DFT results

Calculations on antimony-121 Mössbauer spectra of LaY<sub>2</sub>Sb<sub>2</sub> [P4/mbm, No. 127] with r²SCAN+rVV10 yield an isomer shift (IS) at the Sb site relative to InSb of 1.34 mm/s, an e²qQ for Sb of 2.93 mm/s, an electric field gradient V<sub>zz</sub> at Sb of -6.68 ×10²¹ V/m² and an antimony electric field gradient (EFG) asymmetry parameter of 0.84.